An In atom (bonded to 5 O; 3.05 Å from the defect) at an O vacancy holding one H (charge -1; as H on metal; the missing O was bonded to 2 In, 1 Ga and 1 Zn; nearest metals Zn at 2.1 Å, Ga at 2.2 Å, In at 2.6 Å, Ga at 3.2 Å and In at 3.2 Å) in amorphous InGaZnO4 of low density (4.75 g/cm³) was studied in r2SCAN (remark: such values missed their lab check, which had only other elements; a learned potential made the glass; it may ionize in a larger cell; metals trap two of the electrons, and in HSE06 such forms are almost never as stable as charge +1; includes a lasting rearrangement of the glass), where its quadrupole coupling constant C_Q of ¹¹⁵In equals -117 MHz and its EFG tensor asymmetry equals 0.67.